First-principles data

| formula | symmetry | theory | optical permittivity ε_opt | optical index n | n_max − n_min | normal-incidence reflectivity from ε_∞ | electronic polarisability [Å³ per formula unit] |
|---|---|---|---|---|---|---|---|
| Sr5Cu2O8 | I4/mmm | HSE06 hybrid DFT | 4.13 | 2.03 | 0.285 | 0.116 | 25.9 |